Within N12, the LaPtAs(11-20) surface in P-6m2 (4.3 Å slab) is found to have a surface energy γ of 1.15 J/m2.

SrAu4CuGa2 in R-3m was studied in HSE06 hybrid DFT, where its calculated E_g equals 0.00 eV.

Within r2SCAN meta-GGA, Cu2HgGeSTe3 in Cm is found to have a smallest interatomic separation of 2.279 angstrom.

The (110) surface of Fe4Pt3Ni in P4/mmm (7.5 Å film) was studied in SOGGA, where its work function equals 4.94 eV.

Au3SnBi3 in R-3 was studied in DFT-LDA (remark: doubtful: it includes the strain energy of another functional's geometry), where its formation enthalpy equals -0.01 eV atom⁻¹.

Within r2SCAN meta-GGA, the LiGaSi2O6(001) surface in C2/c (9.9 Å slab) is found to have an electron affinity (EA) of 3.66 eV.

A film with its surfaces parallel to the (110) planes of Rb2MnCu2Te4 (film thickness ~8 Å, plane indexed on the ordered lattice) was studied in DFT (PBEsol), where its magnetization M equals 0.33 μ_B/atom.

Au3Te6Br2Cl in P1 was studied in rVV10, where its formation enthalpy equals -0.29 eV atom⁻¹.

Within HSE06 hybrid DFT, the Ir(W) defect (12-fold site) in A15 wolfram (1 in every 32 substituted) is found to have a density of states N(E) averaged over approximately E_F ± 0.4 eV of 0.374 states/eV per atom.

The Al(Sn) defect (site 3 of 3) in SrSn5Te6 in C2/m (1 in every 15 substituted) was studied in BEEF-vdW (remark: doubtful: it includes the strain energy of another functional's geometry), where its substitution energy E_sub equals 0.69 eV.

Within r2SCAN meta-GGA, the WRu5(10-10) surface in P-62m (16.3 Å slab) is found to have a work function of 4.45 eV.

The P(As) defect in luzonite Cu3AsS4 (1 in every 4 substituted) was studied in r2SCAN meta-GGA (remark: doubtful: the average over energy may be far from the value at the Fermi level itself, and can even change the other way), where its density of states N(E) averaged over approximately E_F ± 0.4 eV equals 0.150 states/eV per atom.

Within r2SCAN meta-GGA, SmScGe in I4/mmm is found to have a formation enthalpy of -0.79 eV atom⁻¹.

Within r2SCAN+rVV10, a neutral S-on-Pt antisite (site 4 of 4) in Pt4SSe5Te2 in P1 (24-atom cell) is found to have an average outward breathing displacement of the defect's nearest neighbours of 0.104 angstrom and a maximum host-atom displacement of 0.123 angstrom.

the Fe5Pt(11-20) surface in R-3m (5.8 Å slab) was studied in HSE06 hybrid DFT (remark: not the ground state), where its calculated E_g equals 0.00 eV.

Within BEEF-vdW, the Ir(Au) defect (next to 10 Au and 2 Sn) in ζ′-Au5Sn (1 in every 20 substituted) (remark: doubtful) is found to have a density of states N(E) averaged over approximately E_F ± 0.4 eV of 0.348 states/eV per atom.

Within r2SCAN meta-GGA, the Ti3CN2(100) surface in P4/nmm (4.5 Å slab) is found to have a work function of 3.46 eV.

MgZn5GeO8 in Immm was studied in r2SCAN meta-GGA, where its enthalpy of mixing ΔH_mix from the Fm-3m end members Mg6GeO8 and Zn6GeO8 equals -0.707 meV per atom.

The Cd(Sn) defect (7-fold site) in Co3Sn7 in Im-3m (1 in every 28 substituted) was studied in HISS, where its density of states N(E) averaged over approximately E_F ± 0.4 eV equals 0.263 states/eV per atom.

The (010) surface of Mn2GeO4 in Pbam (9.3 Å film) was studied in DFT (PBEsol) (remark: not the ground state), where its surface energy γ equals 0.93 J/m2.

Ni substituting for Rh in RhBiS in P213 (25% Ni) was studied in DFT (PBEsol), where its calculated E_gap (HOMO-LUMO) equals 0.000 eV.

Zn substituting for Ag in PdAg3 in P63/mmc (1 in 18) was studied in r2SCAN+SOC, where its density of states N(E) averaged over approximately E_F ± 0.4 eV equals 0.246 states/eV per atom.

Within DFT (PBEsol), the Cr(Co) (q = 0) defect in Nb2Cr3Co in R-3m (pure-element reservoirs, 24-atom supercell) is found to have an E_f of 0.30 eV.

Within PBEsol+SOC, BaPt2Al2 in P4/nmm is found to have a density of states N(E) averaged over approximately E_F ± 0.2 eV of 0.588 states/eV per atom.

Co3Si in P63/mmc was studied in mBEEF, where its density of states N(E) averaged over approximately E_F ± 0.4 eV equals 0.872 states/eV per atom.

Cd4S3Se in Pmmm was studied in SOGGA11, where its bulk modulus B equals 79 GPa.

Within PBEsol+D3(BJ), a 2D sheet of HBiSe2O6 in Cmc21 (3-layer stack) (remark: doubtful) is found to have a valence band maximum below the vacuum level of 5.11 eV.

The (11-20) surface of SrGaSi in P-6m2 (10.4 Å film) was studied in r2SCAN meta-GGA, where its mean nearest-neighbour distance equals 2.721 angstrom, its height difference between the highest and lowest nuclei in the film equals 8.930 angstrom and its smallest interatomic separation equals 2.393 angstrom.

Within HSE06 hybrid DFT, ZrTaIr2Si2 in P21/m is found to have a density of states N(E) averaged over approximately E_F ± 0.4 eV of 0.358 states/eV per atom.

Within PET-OMat-S (machine-learned potential), the Se(Ti) defect in tetragonal lead(II) titanate in P4mm (1 in every 8 substituted) is found to have a substitution energy E_sub of 7.56 eV.

In substituting for Ag (site 3 of 3) in Ba6Ag5Ga in C2/m (1 in 10) was studied in r2SCAN meta-GGA, where its substitution energy E_sub equals -0.57 eV.

The Sb(Ru) defect in BaSrRu2O6 in I-42m (1 in every 6 substituted) was studied in optB88-vdW, where its density of states N(E) averaged over approximately E_F ± 0.4 eV equals 0.547 states/eV per atom, its electron spin polarization in an energy window around E_F equals -6.34 %, its total magnetization of the cell equals 6.076 Bohr magnetons and its maximum local spin moment equals 0.958 Bohr magnetons.